Compound & System & Method & Remark & Binding energy E$_{b}$ of the ruthenium 3d5/2 level with respect to the Fermi energy after calibration to one experimental line [eV] & XPS chemical shift of Ru 3d5/2 from the substrate component [eV] & Initial-state contribution to the substrate-referenced ruthenium 3d5/2 binding-energy shift [eV] & Final-state (screening) contribution to the Ru 3d5/2 binding energy shift from the substrate line [eV] \\
\hline
bare Ru(0001) & surface Ru atom (bonded to 9 Ru, and to Ga and Cl of the adsorbate; 0.1 Å above the adsorbate-free surface's top heavy atom; one of 3 alike) beside intact adsorbed GaCl3, coverage 0.99 per nm² & r2SCAN ΔSCF on r2SCAN+rVV10 geometries & its lab check passed, but had no case like this; at best metastable, as a reacted form is lower & 279.66 & -0.33 & -0.29 & -0.04 \\